Computed values

[PBE0-D3(BJ)/SMD//B3LYP-D4] the aqueous cleavage of the Ge-O bond of Ge(OH)3-OGe(OH)3 (a cluster model of GeO2) by F⁻, 1 further explicit water, etchant at 1 mol/L, associative path (remark: this method missed its lab check; the change with temperature is unreliable; with so few waters the barrier may be far off): log10(k_Eyring/s⁻¹) per bond at 80 °C with 1 mol/L etchant = 4.8
[DFT-PBEsol] TiO2 in the rutile structure with Ti partially replaced by Mg and W (1 and 1, respectively, in 16 formula units), lowest arrangement found, stress-free, space group Fmm2, the ideal rutile cell's axes a ≤ b, single domain at 0 K and fixed strain (remark: the same calculation in r2SCAN+rVV10 missed its lab check; functionals disagree on how polar it is; seems to include a switch that may be irreversible; the cell is polar, so this may be a frozen ferroelectric's response; undoped rutile TiO2 comes out much too soft): relative permittivity ε_r in the c direction from the D–E chord between ±1 MV/cm = 293, field-induced polarization at 1 MV/cm along c (stiffer field polarity) = 19.28 μC/cm², W_st at 1 MV/cm (along c, stiffer sense) = 7.62 J/cm³, field-induced polarization at 1 MV/cm along c (softer field polarity) = 32.41 μC/cm², volumetric energy density stored on charging to 1 MV/cm along c with the softer bias polarity = 10.32 J/cm³
[PBEsol on HSE06 geometries] β-Ga2O3 [C2/m], Se on O's site, charge +1, spin 1/2, on the O site with 3 Ga at a mean 1.91 Å, about C1 symmetry, nucleus: Ga with 5 O at 1.92 to 2.14 Å and 1 Se at 2.40 Å, 2.4 Å from the atom with the most spin (remark: this charge is never the stable one): ⁶⁹Ga quadrupole coupling constant = -13.8 MHz, site spin magnetisation (Voronoi-cell integration) = 0.002 electrons
[hybrid DFT (HSE06)] alpha-quartz SiO2 [P3221], S_O-Al_Si pair, charge +2, spin 1/2, about C1 symmetry, nucleus: O with 2 Si at 1.62 to 1.63 Å, 2.85 Å from the atom with the most spin: ¹⁷O HFC principal value A_ii (lowest in magnitude) = -8.50 MHz, oxygen-17 hyperfine interaction tensor eigenvalue with the middle absolute value = -8.58 MHz, ¹⁷O HFC principal value A_ii (greatest in magnitude) = -21.4 MHz, A_iso^core(¹⁷O) = 3.14 MHz
[rev-vdW-DF2] unmodified tantalum (110), ordered monolayer of the phosphonic acid C11H26NO3P (R-PO(OH)2 → RPO3H* + ½ H2, R = 11-aminoundecyl), 3.72 molecules per nm², 2 per cell (remark: this kind of calculation missed its lab check; such changes were mostly too negative; its size may be too small, as electrons may leak into the layer): work function difference (coated minus uncoated) = -3.23 eV
[HISS] La on Si's site near the interface of amorphous La2O3 on amorphous SiO2, 0.6 Å into the amorphous SiO2 from interface 1, at a site bonded to 4 O (remark: one site in one model; shallow levels aren't counted): stable defect charge from VBM to CBM of amorphous La2O3 = -1 e
[hybrid DFT (HSE06)] Ge, Ti_i, at the measured lattice, charge +1, spin 3/2, about Td symmetry, nucleus: Ge with 4 Ge at 2.43 to 2.52 Å and 1 Ti at 2.57 Å, 2.57 Å from the atom with the most spin, mean of 4 alike: site spin magnetisation (Voronoi-cell integration) = 0.040 electrons, net s-electron spin within the atom's projector augmented-wave sphere = -0.005 electrons, p-orbital spin population in the atom's PAW sphere = -0.012 electrons, d-projected spin magnetization within the atom's PAW sphere = 0.016 electrons
[hybrid DFT (HSE06)] baddeleyite-type HfO2, Nb_Hf-Lu_Hf pair, in its lowest form at each charge (remark: not checked against measurements): relaxation volume ΔV_rel of the 0 charge state = 1.3 Å³, strain derivative of the formation energy in charge state 0 under tensile biaxial strain in the (001) plane = -15 meV/%, dE_f/dε (uniaxial stress ∥ [100], tensile ε > 0, q = 0) = -6 meV/%
[HSE06 on r2SCAN geometries] GaN [P63mc], ordered alloy with Si substituting for 1 of 8 Ga atoms, wurtzite structure, neutral Ga7SiN8 cell of symmetry P3m1, in tension along [0001], other stresses relaxed (remark: on a coarse k-mesh that may miss the band edges): energy gap E_g at the strain where the r2SCAN stress is largest (top of the filled states to bottom of the empty states, vanishing if the solute adds free electrons or holes) = 0.00 eV
[r2SCAN+rVV10] hydroxylated alpha-Al2O3 (0001) carrying 15.3 × 10¹⁴ bridging OH/cm², band of the antisymmetric Si-C stretch of CH3 bonded to Si (one mode per cell) at the reacting site after the step O-H* + O-SiMe2(NMe2)* → (O)2SiMe2* + HNMe2 (earlier: SiMe2(NMe2)2 binds at O-H and loses NMe2 as HNMe2), 1.4 nm² cell (remark: such values missed their lab check in r2SCAN+rVV10; the product may have lower forms): ω_harm = 688 cm⁻¹, vibrational wavenumber in the harmonic approximation with hydrogen exchanged for deuterium = 580 cm⁻¹
[DFT (r2SCAN)] 4H-SiC, H_i-Mg_Si pair, in its lowest form at each charge (remark: not checked against measurements): defect relaxation volume in charge state +1 at E_F = E_VBM = 9.1 Å³, relaxation volume ΔV_rel of the +1 charge state, Fermi energy at the conduction band edge = 9.5 Å³, strain derivative of the defect formation energy, dE_f/dε, for biaxial tension in the (001) plane, q = +1, E_F at the VBM = -293 meV/%, dE_f/dε for uniaxial stress ∥ [100] (ε > 0 in tension, q = +1, E_F = E_VBM, min. over orientations) = -120 meV/%, max. dE_f/dε over orientations (uniaxial stress ∥ [100], tensile ε > 0, q = +1, E_F = E_VBM) = -113 meV/%
[RPBE ΔSCF on r2SCAN+rVV10 geometries] Pd(111) (clean surface), surface Pd atom (bonded to 9 Pd, and to F of the adsorbate; level with the adsorbate-free surface's top heavy atom; one of 6 alike) beside reacted F2 (split into 2 × F (on Pd)), coverage 0.95 per nm² (remark: its lab check passed, but had no case like this; other products may be lower): Pd 3d5/2 BE (vs. E_F, one-point calibration to experiment) = 334.78 eV, ΔBE(Pd 3d5/2) vs. the substrate peak = -0.30 eV